polar o-phase (Pca21) ZrO2 (001) film with 6 layers of metal ions and vacuum on both sides, polar axis c, 1×2 cell, with 2 × (OH⁻ added on the positive face and H⁺ added on the negative face), doped with 1 Ti for Zr per 53 Å² cell, dopants in the middle layers; r2SCAN on r2SCAN+rVV10 geometries (remark: not checked against measurements; sensitive to the arrangement of H; its sign can depend on which middle layer the dopants took); change in the vacuum level difference across the slab relative to the undoped slab (positively polarised face minus negatively polarised face): 0.04 eV
polar o-phase (Pca21) HfO2 (001) film with 6 layers of metal ions and vacuum on both sides, polar axis c, 1×2 cell, with 2 × (OH⁻ added on the positive face and H⁺ added on the negative face), doped with 1 Ce for Hf per 52 Å² cell, dopants in the middle layers; LDA on r2SCAN+rVV10 geometries (remark: not checked against measurements; includes a lasting rearrangement of the host; sensitive to the arrangement of H; its sign can depend on which middle layer the dopants took); change in the vacuum level difference across the slab relative to the undoped slab (positively polarised face minus negatively polarised face): 0.19 eV
polar o-phase (Pca21) HfO2 (001) film with 6 layers of metal ions and vacuum on both sides, polar axis ∥ c, per 1×2 cell (52 Å²): 2 adsorbed OH⁻ (+P face), 2 adsorbed H⁺ (−P face), 1 Ti_Hf (outermost cation layer, +P face); PBEsol on r2SCAN+rVV10 geometries (remark: not checked against measurements; sensitive to the arrangement of H); change in the vacuum level difference across the slab relative to the undoped slab (positively polarised face minus negatively polarised face): -0.11 eV
a free-standing (001) film of 6 cation layers cut from polar orthorhombic (Pca21) Hf0.5Zr0.5O2, polar axis c, Hf and Zr in alternate planes, 1×2 cell, with 2 × (OH⁻ added on the positive face and H⁺ added on the negative face), doped with 1 Si for Hf per 53 Å² cell, dopants in the middle layers; PBEsol on r2SCAN+rVV10 geometries (remark: not checked against measurements; the doped film is only metastable; sensitive to the arrangement of H; its sign can depend on which middle layer the dopants took); change in the vacuum level difference across the slab relative to the undoped slab (positively polarised face minus negatively polarised face): 1.02 eV
polar o-phase (Pca21) HfO2 (001) film with 6 layers of metal ions and vacuum on both sides, polar axis c, 1×2 cell, with 2 × (OH⁻ added on the positive face and H⁺ added on the negative face), doped with 1 La for Hf and 1 interstitial H per 52 Å² cell, dopants in the middle layers; PBEsol on r2SCAN+rVV10 geometries (remark: not checked against measurements; sensitive to the arrangement of H; its sign can depend on which middle layer the dopants took); change in the vacuum level difference across the slab relative to the undoped slab (positively polarised face minus negatively polarised face): -1.13 eV
polar o-phase (Pca21) Hf0.5Zr0.5O2 (001) film with 6 layers of metal ions and vacuum on both sides, polar axis c, Hf and Zr in alternate planes, 1×2 cell, with 2 × (OH⁻ added on the positive face and H⁺ added on the negative face), doped with 1 Sr for Hf and 1 O vacancy per 53 Å² cell, dopants in the outermost cation layer at the polarization's negative face; PBEsol on r2SCAN+rVV10 geometries (remark: not checked against measurements; sensitive to the arrangement of H); change in the vacuum level difference across the slab relative to the undoped slab (positively polarised face minus negatively polarised face): -0.72 eV
polar o-phase (Pca21) HfO2 (001) film with 6 layers of metal ions and vacuum on both sides, polar axis c, 1×2 cell, with 2 × (OH⁻ added on the positive face and H⁺ added on the negative face), doped with 1 Al for Hf and 1 F for O per 52 Å² cell, dopants in the outermost cation layer at the polarization's positive face; LDA on r2SCAN+rVV10 geometries (remark: not checked against measurements; sensitive to the arrangement of H); change in the vacuum level difference across the slab relative to the undoped slab (positively polarised face minus negatively polarised face): -0.09 eV
polar o-phase (Pca21) Hf0.5Zr0.5O2 (100) film with 6 layers of metal ions and vacuum on both sides, polar axis c, Hf and Zr in alternate planes, 1×2 cell, bare, doped with 2 Gd for Hf and 1 O vacancy per 51 Å² cell, dopants in the middle layers; LDA on r2SCAN+rVV10 geometries (remark: not checked against measurements; the doped film is only metastable; its sign can depend on which middle layer the dopants took); doping-induced shift in the vacuum-level offset (high-E_vac side minus low-E_vac side, as assigned before doping): -0.39 eV